Crystal, Space group, System, Method, Result
ScAgAl5, P4/mmm, (001) surface, DFT (r2SCAN), work function 4.26 eV
monoclinic Li4Fe3Cr3Sb2O16, "Cm, no. 8", (100) slab, DFT (r2SCAN), surface energy 0.96 J/m2
hexagonal Co3Rh, "P-6m2, no. 187", -, DFT (r2SCAN), computed band gap 0.00 eV
La3Ga5HfO14, P321, -, DFT (r2SCAN), depth of the self-trapped hole's level 2.17 eV; hole self-trapping energy 0.82 eV; depth of the level of a hole self-trapped on O 2.17 eV